DFT results

Formula, Case, Method, Remark, Result
non-crystalline In–Ga–Zn oxide with [In]:[Ga]:[Zn] = 1:4:1, "O atom (bonded to 2 Ga and 1 Zn at 1.83 to 1.95 Å), non-defective cell, melt-quench realization 6", DFT-r2SCAN, such values missed their lab check; a learned potential made the glass, quadrupole coupling C_Q of ¹⁷O 5.16 MHz; field-gradient asymmetry η 0.30
amorphous gallium zinc oxide with an atomic Ga:Zn ratio of 5:1, "O atom (bonded to 3 Ga; to 3 Ga and 1 Zn without the defect; 2.86 Å from the defect) at an O vacancy holding one H (charge +1; as H on metal; the missing O was bonded to 3 Ga; nearest metals Ga at 1.8 Å, Ga at 1.8 Å, Ga at 2.0 Å, Zn at 2.9 Å and Ga at 3.0 Å)", HSE06 on r²SCAN geometries, such values missed their lab check; a learned potential made the glass, quadrupole coupling C_Q of ¹⁷O 4.93 MHz
amorphous indium zinc oxide with an atomic In:Zn ratio of 2:1, "O atom (bonded to 2 In and 1 Zn; to 4 In without the defect; 3.01 Å from the defect) at interstitial H (charge -1; as H on metal; nearest metals In at 1.8 Å, In at 1.9 Å, In at 3.0 Å, In at 3.4 Å and Zn at 3.7 Å)", HSE06 on r²SCAN geometries, such values missed their lab check; a learned potential made the glass; usually not the lowest form at this charge; includes a lasting rearrangement of the glass, quadrupole coupling C_Q of ¹⁷O 3.75 MHz
amorphous In-Zn oxide (In:Zn = 5:1), "O atom (bonded to 4 In; 3.37 Å from the defect) at an O vacancy (charge +2; the missing O was bonded to 4 In; nearest metals In at 2.1 Å, In at 2.4 Å, In at 2.6 Å, In at 3.1 Å and In at 3.1 Å)", LAK on r²SCAN geometries, such values missed their lab check; a learned potential made the glass, quadrupole coupling C_Q of ¹⁷O -1.98 MHz
amorphous Ga-Zn oxide (Ga:Zn = 2:1), "O atom (bonded to 2 Ga and 1 Zn; 3.93 Å from the defect) at interstitial H (charge -1; as H on metal; nearest metals Zn at 1.6 Å, Ga at 1.8 Å, Ga at 2.9 Å, Zn at 3.1 Å and Zn at 3.2 Å)", LAK on r²SCAN geometries, such values missed their lab check; a learned potential made the glass; usually not the lowest form at this charge, quadrupole coupling C_Q of ¹⁷O 5.27 MHz